Computed values

MoO2I2(g) + 2 SiH4(g) → Mo(s) + 2 SiO(g) + 3 H2(g) + 2 HI(g); optB88-vdW//rev-vdW-DF2 (remark: this method missed its lab check, putting depositions too far uphill); reaction energy without zero-point or thermal corrections 3.36 eV; thermodynamic driving force as ΔG of reaction at 200 °C, each gas at 1 bar 0.72 eV; thermodynamic driving force as ΔG of reaction at 300 °C, each gas at 1 bar 0.22 eV; thermodynamic driving force as ΔG of reaction at 400 °C, each gas at 1 bar -0.29 eV